First-principles data

Within r2SCAN+rVV10, a-Se-Te-Ge (32 at.% Te and 18 at.% Ge, balance Se) (remark: a learned potential made the glass) is found to have an average BEC of Ge of 2.48 e, an average BEC of Se of -1.16 e and an average BEC of Te of 0.42 e.

a-SiBON (37.6 at.% Si, 2 at.% B, 24.8 at.% O and 35.6 at.% N) was studied in r2SCAN+rVV10 (remark: a learned potential made the glass), where its average BEC of B equals 2.10 e, its average BEC of N equals -2.28 e, its average BEC of O equals -1.91 e and its average BEC of Si equals 3.30 e.

amorphous Ta91Ti9 oxide was studied in r2SCAN+rVV10 (remark: a learned potential made the glass), where its average BEC of O equals -2.55 e, its average BEC of Ta equals 6.35 e and its average BEC of Ti equals 5.22 e.

Within r2SCAN+rVV10, a-SiBON (36.1 at.% Si, 5.9 at.% B, 12.2 at.% O and 45.9 at.% N) (remark: a learned potential made the glass) is found to have an average BEC of B of 2.11 e, an average BEC of N of -2.34 e, an average BEC of O of -1.99 e and an average BEC of Si of 3.30 e.

Within r2SCAN+rVV10, amorphous Hf35Lu34Zr31 oxide (remark: a learned potential made the glass) is found to have an average BEC of Hf of 4.94 e, an average BEC of Lu of 3.76 e, an average BEC of O of -2.49 e and an average BEC of Zr of 5.02 e.

Within r2SCAN+rVV10, amorphous silicon aluminum boron zinc oxide (Si<sub>0.49</sub>Al<sub>0.22</sub>B<sub>0.21</sub>Zn<sub>0.08</sub>O<sub>1.705</sub>) (remark: a learned potential made the glass) is found to have an average BEC of Al of 2.72 e, an average BEC of B of 2.21 e, an average BEC of O of -1.64 e, an average BEC of Si of 3.21 e and an average BEC of Zn of 2.02 e.

Within r2SCAN+rVV10, amorphous Al56Hf44 oxide (remark: a learned potential made the glass) is found to have an average BEC of Al of 2.94 e, an average BEC of Hf of 4.69 e and an average BEC of O of -2.16 e.

Within r2SCAN+rVV10, amorphous zirconium titanium bismuth oxide (Zr<sub>0.5</sub>Ti<sub>0.36</sub>Bi<sub>0.14</sub>O<sub>1.93</sub>) (remark: a learned potential made the glass) is found to have an average BEC of Bi of 4.56 e, an average BEC of O of -2.65 e, an average BEC of Ti of 4.98 e and an average BEC of Zr of 5.32 e.